Compound	System	Method	Remark	Segregation energy from a substitutional site in bulk Cu (negative if bound) (most stable site) [eV]
Mg solute at the fcc Cu Σ5 (001) twist grain boundary	one solute atom per 0.64 nm²	GGA-PBEsol	the same calculation in r2SCAN missed its lab check	-0.50